[RPBE + harmonic transition-state theory on rescaled r²SCAN geometries and vibrations] pentatitanium trisilicide (Ti5Si3) (P63/mcm, hexagonal), migration of the He interstitial, least favorable direction for diffusion, contained in the (001) plane (remark: not checked against measurements): log10 of the diffusivity in m²/s (100 °C) = -36.2, log10 of the diffusivity in m²/s (400 °C) = -22.4, log10 of the diffusivity in m²/s (800 °C) = -16.0, activation energy of diffusion (Arrhenius slope at 400 °C) = 2.30 eV, log10 of the diffusion prefactor D0 in m²/s (400 °C) = -5.2
[r²SCAN+rVV10 + harmonic transition-state theory on rescaled r²SCAN geometries and vibrations] tantalum(III) nitride (TaN) (P-62m, hexagonal), migration of the B interstitial, kick-out configuration with B in place of N at the energy minimum, transport along the fastest axis [001] (remark: not checked against measurements; one saddle of the network is mostly a move of host atoms, with an assumed prefactor; most of the impurity would be trapped at vacancies, so a measured diffusivity would be lower): log10 of the diffusivity in m²/s (100 °C) = -49.8, log10 of the diffusivity in m²/s (400 °C) = -30.4, log10 of the diffusivity in m²/s (800 °C) = -21.4, activation energy of diffusion (Arrhenius slope at 400 °C) = 3.22 eV, log10 of the diffusion prefactor D0 in m²/s (400 °C) = -6.2
[PBEsol + harmonic transition-state theory on rescaled r²SCAN geometries and vibrations] additional N atom in a-Ti35Al15N50, averaged over cells, tunneling neglected (remark: not checked against measurements; an unconverged hop may be higher; exchange with the host's own atoms wasn't searched, and may be easier; for H in metallic glasses such barriers are mostly above the measured ones; a learned potential made the glass; may be off by several orders of magnitude): log10 of the diffusivity in m²/s (25 °C) = -64.0, log10 of the diffusivity in m²/s (100 °C) = -52.5, log10 of the diffusivity in m²/s (400 °C) = -32.0
[PBEsol + harmonic transition-state theory on rescaled r²SCAN geometries and vibrations] tungsten silicide (WSi2) (I4/mmm, tetragonal), migration of the C interstitial, fast-diffusion direction, parallel to the (001) plane (remark: not checked against measurements; most of the impurity would be trapped at vacancies, so a measured diffusivity would be lower): log10 of the diffusivity in m²/s (100 °C) = -19.4, log10 of the diffusivity in m²/s (400 °C) = -13.8, log10 of the diffusivity in m²/s (800 °C) = -11.1, activation energy of diffusion (Arrhenius slope at 400 °C) = 0.94 eV, log10 of the diffusion prefactor D0 in m²/s (400 °C) = -6.8
[r²SCAN+rVV10 + harmonic transition-state theory on rescaled r²SCAN geometries and vibrations] vanadium(III) nitride (VN) (P-6m2, hexagonal), migration of the F interstitial, via F–N kick-out, lowest-diffusivity direction, almost isotropic (remark: not checked against measurements; a lower path may have been missed; most of the impurity would be trapped at vacancies, so a measured diffusivity would be lower): log10 of the diffusivity in m²/s (100 °C) = -60.7, log10 of the diffusivity in m²/s (400 °C) = -36.1, log10 of the diffusivity in m²/s (800 °C) = -24.7, activation energy of diffusion (Arrhenius slope at 400 °C) = 4.09 eV, log10 of the diffusion prefactor D0 in m²/s (400 °C) = -5.5
[r²SCAN+rVV10 + harmonic transition-state theory on rescaled r²SCAN geometries and vibrations] Ti2AlN (P63/mmc, hexagonal), migration of the B interstitial, transport along [001], the axis of lowest mobility (remark: not checked against measurements): log10 of the diffusivity in m²/s (100 °C) = -75.0, log10 of the diffusivity in m²/s (400 °C) = -44.0, log10 of the diffusivity in m²/s (800 °C) = -29.7, activation energy of diffusion (Arrhenius slope at 400 °C) = 5.14 eV, log10 of the diffusion prefactor D0 in m²/s (400 °C) = -5.5
[r²SCAN + harmonic transition-state theory] trinickel aluminide (Ni3Al) (Pm-3m, cubic), migration of the Cl interstitial (remark: not checked against measurements; run without spin, though r2SCAN would give the crystal moments; the small cell strains the interstitial, raising its energy; the small cell strains the saddle, raising its energy; most of the impurity would be trapped at vacancies, so a measured diffusivity would be lower): log10 of the diffusivity in m²/s (100 °C) = -22.0, log10 of the diffusivity in m²/s (400 °C) = -15.1, log10 of the diffusivity in m²/s (800 °C) = -11.8, log10 of the diffusion prefactor D0 in m²/s (400 °C) = -6.4
[r²SCAN+rVV10 + harmonic transition-state theory on rescaled r²SCAN geometries and vibrations] TiAlN2 (I41/amd), B migration by the interstitial mechanism, on the way B takes a site of N and pushes that atom out, in the fastest direction, within the (001) plane (remark: not checked against measurements; most of the impurity would be trapped at vacancies, so a measured diffusivity would be lower): log10 of the diffusivity in m²/s (100 °C) = -16.2, log10 of the diffusivity in m²/s (400 °C) = -12.2, log10 of the diffusivity in m²/s (800 °C) = -10.2, activation energy of diffusion (Arrhenius slope at 400 °C) = 0.68 eV, log10 of the diffusion prefactor D0 in m²/s (400 °C) = -7.1
[RPBE + harmonic transition-state theory on rescaled r²SCAN geometries and vibrations] additional N atom in a-Ta4N, averaged over cells, tunneling neglected (remark: not checked against measurements; exchange with the host's own atoms wasn't searched, and may be easier; for H in metallic glasses such barriers are mostly above the measured ones; a learned potential made the glass; may be off by several orders of magnitude): log10 of the diffusivity in m²/s (25 °C) = -40.0, log10 of the diffusivity in m²/s (100 °C) = -33.2, log10 of the diffusivity in m²/s (400 °C) = -21.3
[RPBE + harmonic transition-state theory on rescaled r²SCAN geometries and vibrations] an extra C atom in amorphous TaN, mean over cells, no tunneling (remark: not checked against measurements; a most stable site has a host atom moved to another place, and a lower one may have been missed; an unconverged hop may be higher; leaves out a cell with no converged saddle; for H in metallic glasses such barriers are mostly above the measured ones; a learned potential made the glass; may be off by several orders of magnitude): log10 of the diffusivity in m²/s (25 °C) = -73.5, log10 of the diffusivity in m²/s (100 °C) = -60.0, log10 of the diffusivity in m²/s (400 °C) = -36.1
[r²SCAN+rVV10 + harmonic transition-state theory on rescaled r²SCAN geometries and vibrations] rhodium monosilicide (RhSi) (Pnma, orthorhombic), migration of the Br interstitial, kick-out configuration with Br in place of Si at the energy minimum, transport along the fastest axis [010] (remark: not checked against measurements; the lowest interstitial has a host atom off its site, which may take a high barrier to reach; the small cell strains the interstitial, raising its energy; the small cell strains the saddle, raising its energy; a lower path may have been missed; most of the impurity would be trapped at vacancies, so a measured diffusivity would be lower): log10 of the diffusivity in m²/s (100 °C) = -36.7, log10 of the diffusivity in m²/s (400 °C) = -23.4, log10 of the diffusivity in m²/s (800 °C) = -17.3, activation energy of diffusion (Arrhenius slope at 400 °C) = 2.21 eV, log10 of the diffusion prefactor D0 in m²/s (400 °C) = -6.9
[r²SCAN + harmonic transition-state theory] additional Cl atom in a-Ru37Ta37N26, averaged over cells, tunneling neglected (remark: not checked against measurements; a most stable site has a host atom moved to another place, and a lower one may have been missed; an unconverged hop may be higher; a site's energy may be too low, if the glass itself settled; leaves out a cell with no converged saddle; for H in metallic glasses such barriers are mostly above the measured ones; a learned potential made the glass; may be off by several orders of magnitude): log10 of the diffusivity in m²/s (25 °C) = -64.9, log10 of the diffusivity in m²/s (100 °C) = -53.3, log10 of the diffusivity in m²/s (400 °C) = -32.7
[RPBE + harmonic transition-state theory on rescaled r²SCAN geometries and vibrations] TiB2 (P6/mmm), Cl migration by the interstitial mechanism, in the fastest direction, within the (001) plane (remark: not checked against measurements; the barrier for three-dimensional diffusion is at rougher settings; one hop wasn't confirmed by a DFT saddle, so a barrier may be higher; most of the impurity would be trapped at vacancies, so a measured diffusivity would be lower): log10 of the diffusivity in m²/s (100 °C) = -21.3, log10 of the diffusivity in m²/s (400 °C) = -14.7, log10 of the diffusivity in m²/s (800 °C) = -11.6, activation energy of diffusion (Arrhenius slope at 400 °C) = 1.10 eV, log10 of the diffusion prefactor D0 in m²/s (400 °C) = -6.4
[PBEsol + harmonic transition-state theory on rescaled r²SCAN geometries and vibrations] niobium disilicide (NbSi2) (P6222, hexagonal), migration of the B interstitial, fast-diffusion direction, parallel to the (001) plane (remark: not checked against measurements): log10 of the diffusivity in m²/s (100 °C) = -35.2, log10 of the diffusivity in m²/s (400 °C) = -22.0, log10 of the diffusivity in m²/s (800 °C) = -15.9, activation energy of diffusion (Arrhenius slope at 400 °C) = 2.18 eV, log10 of the diffusion prefactor D0 in m²/s (400 °C) = -5.7
[RPBE + harmonic transition-state theory on rescaled r²SCAN geometries and vibrations] ZrC (Fm-3m), F migration by the interstitial mechanism, at rest F takes a site of C and pushes that atom out (remark: not checked against measurements; most of the impurity would be trapped at vacancies, so a measured diffusivity would be lower; reaching this path from the most stable site may cost more): log10 of the diffusivity in m²/s (100 °C) = -52.0, log10 of the diffusivity in m²/s (400 °C) = -32.2, log10 of the diffusivity in m²/s (800 °C) = -23.1, activation energy of diffusion (Arrhenius slope at 400 °C) = 3.28 eV, log10 of the diffusion prefactor D0 in m²/s (400 °C) = -7.7
[RPBE + harmonic transition-state theory on rescaled r²SCAN geometries and vibrations] dititanium nitride (Ti2N) (P42/mnm, tetragonal), migration of the He interstitial, parallel to [001], where diffusion is fastest (remark: not checked against measurements; in at least one functional the barrier is too small to resolve; rough, as the barrier is comparable to kT): log10 of the diffusivity in m²/s (100 °C) = -7.4, log10 of the diffusivity in m²/s (400 °C) = -7.3, log10 of the diffusivity in m²/s (800 °C) = -7.3, activation energy of diffusion (Arrhenius slope at 400 °C) = 0.02 eV, log10 of the diffusion prefactor D0 in m²/s (400 °C) = -7.2
[r²SCAN+rVV10 + harmonic transition-state theory on rescaled r²SCAN geometries and vibrations] cobalt disilicide (CoSi2) (Fm-3m, cubic), migration of the F interstitial (remark: not checked against measurements; reaching this path from the most stable site may cost more): log10 of the diffusivity in m²/s (100 °C) = -29.7, log10 of the diffusivity in m²/s (400 °C) = -19.8, log10 of the diffusivity in m²/s (800 °C) = -15.2, activation energy of diffusion (Arrhenius slope at 400 °C) = 1.64 eV, log10 of the diffusion prefactor D0 in m²/s (400 °C) = -7.5
[RPBE + harmonic transition-state theory on rescaled r²SCAN geometries and vibrations] NbB2 (P6/mmm), Cl migration by the interstitial mechanism, in the fastest direction, along [001] (remark: not checked against measurements; the real crystal is probably full of vacancies, unlike this ideal one; the small cell strains the interstitial, raising its energy; the small cell strains the saddle, raising its energy; most of the impurity would be trapped at vacancies, so a measured diffusivity would be lower): log10 of the diffusivity in m²/s (100 °C) = -16.5, log10 of the diffusivity in m²/s (400 °C) = -12.0, log10 of the diffusivity in m²/s (800 °C) = -9.9, activation energy of diffusion (Arrhenius slope at 400 °C) = 0.75 eV, log10 of the diffusion prefactor D0 in m²/s (400 °C) = -6.4
[PBEsol + harmonic transition-state theory on rescaled r²SCAN geometries and vibrations] HfB2 (P6/mmm), C migration by the interstitial mechanism, in the slowest direction, along [001] (remark: not checked against measurements; most of the impurity would be trapped at vacancies, so a measured diffusivity would be lower): log10 of the diffusivity in m²/s (100 °C) = -32.1, log10 of the diffusivity in m²/s (400 °C) = -20.4, log10 of the diffusivity in m²/s (800 °C) = -14.9, activation energy of diffusion (Arrhenius slope at 400 °C) = 1.95 eV, log10 of the diffusion prefactor D0 in m²/s (400 °C) = -5.8
[PBEsol + harmonic transition-state theory on rescaled r²SCAN geometries and vibrations] tantalum(IV) carbide (TaC) (Fm-3m, cubic), migration of the I interstitial, resting state: I_C + kicked-out C (remark: not checked against measurements; the small cell strains the interstitial, raising its energy; the small cell strains the saddle, raising its energy; a lower path may have been missed; most of the impurity would be trapped at vacancies, so a measured diffusivity would be lower): log10 of the diffusivity in m²/s (100 °C) = -78.3, log10 of the diffusivity in m²/s (400 °C) = -46.5, log10 of the diffusivity in m²/s (800 °C) = -31.8, activation energy of diffusion (Arrhenius slope at 400 °C) = 5.28 eV, log10 of the diffusion prefactor D0 in m²/s (400 °C) = -7.0
[PBEsol + harmonic transition-state theory on rescaled r²SCAN geometries and vibrations] additional F atom in a-TiN, averaged over cells, tunneling neglected (remark: not checked against measurements; the glass itself settled at a site, which makes this unsure; a most stable site has a host atom moved to another place, and a lower one may have been missed; a cell of the glass isn't fully settled; the settled glass's own saddles weren't calculated, which makes the barrier unsure; for H in metallic glasses such barriers are mostly above the measured ones; a learned potential made the glass; may be off by several orders of magnitude): log10 of the diffusivity in m²/s (25 °C) = -63.6, log10 of the diffusivity in m²/s (100 °C) = -52.2, log10 of the diffusivity in m²/s (400 °C) = -32.1
[r²SCAN + harmonic transition-state theory] OsAl (Pm-3m, cubic), migration of the Br interstitial (remark: not checked against measurements; the small cell strains the interstitial, raising its energy; the small cell strains the saddle, raising its energy; most of the impurity would be trapped at vacancies, so a measured diffusivity would be lower): log10 of the diffusivity in m²/s (100 °C) = -20.2, log10 of the diffusivity in m²/s (400 °C) = -14.1, log10 of the diffusivity in m²/s (800 °C) = -11.2, activation energy of diffusion (Arrhenius slope at 400 °C) = 1.02 eV, log10 of the diffusion prefactor D0 in m²/s (400 °C) = -6.4
[RPBE + harmonic transition-state theory on rescaled r²SCAN geometries and vibrations] rhodium aluminide (RhAl) (Pm-3m, cubic), migration of the I interstitial (remark: not checked against measurements; the small cell strains the interstitial, raising its energy; the small cell strains the saddle, raising its energy; most of the impurity would be trapped at vacancies, so a measured diffusivity would be lower): log10 of the diffusivity in m²/s (100 °C) = -16.0, log10 of the diffusivity in m²/s (400 °C) = -12.1, log10 of the diffusivity in m²/s (800 °C) = -10.2, activation energy of diffusion (Arrhenius slope at 400 °C) = 0.65 eV, log10 of the diffusion prefactor D0 in m²/s (400 °C) = -7.2
[r²SCAN+rVV10 + harmonic transition-state theory on rescaled r²SCAN geometries and vibrations] titanium (Ti) (P63/mmc, hexagonal), migration of the S interstitial, transport along [001], the axis of lowest mobility (remark: not checked against measurements): log10 of the diffusivity in m²/s (100 °C) = -26.5, log10 of the diffusivity in m²/s (400 °C) = -17.2, log10 of the diffusivity in m²/s (800 °C) = -12.9, activation energy of diffusion (Arrhenius slope at 400 °C) = 1.54 eV, log10 of the diffusion prefactor D0 in m²/s (400 °C) = -5.7